DFT results

- Pd6CuSn in P4/mmm, no. 123: r²SCAN average volume per atom 15 A^3/atom